Simulation summary

r2SCAN meta-GGA gives In5As2Sb3 in R-3m a volume of 26 Å³ per atom.

GFN1-xTB (tight binding) predicts that ordered Ga0.25Al0.75P0.5As0.5 in Amm2 (at 4 GPa) has a volume of 21 Å³ per atom.

DFT-LDA gives As3SSc4 in Cmmm a density of states within about 0.2 eV of the Fermi level of 0.250 states/eV per atom.

HSE06 hybrid DFT gives HgNi4Sb in C2/m a computed band gap of 0.0 eV.